With r2SCAN+rVV10, we obtain for WAg$_{4}$Te$_{4}$ [P$\bar{1}$, triclinic] a formation energy from the elements of -0.06 eV/atom.

Calculations on W$_{4}$SrGe [P$\bar{6}$m2, hexagonal] with r2SCAN yield a formation energy from the elements of 0.63 eV/atom.

Calculations on IrTiO$_{4}$ [Pc, monoclinic] (spin polarization neglected) with r2SCAN yield a formation energy from the elements of -2.07 eV/atom.

With r2SCAN, we obtain for Au$_{2}$Si$_{3}$Bi [P$\bar{1}$, triclinic] a formation energy from the elements of 0.05 eV/atom.

Calculations on SrMnO2 [Pnma] with r2SCAN+U yield a formation energy from the elements of -2.53 eV/atom.

Calculations on KBC$_{2}$O$_{6}$ [C2, monoclinic] with r2SCAN yield a formation energy from the elements of -1.84 eV/atom.

Calculations on ScPdAs [F-43m] with r2SCAN yield a formation energy from the elements of -1.14 eV/atom.

With r2SCAN, we obtain for Cu2SiO5 [P4/nmm] a formation energy from the elements of -1.35 eV/atom.